At the HSE level, Sc2IrO5 (C2/c) shows an E_f of -2.6 eV per atom. According to r²SCAN, Cu3MoO3 (Pmma, No. 51) has an E_f of -1.1 eV per atom.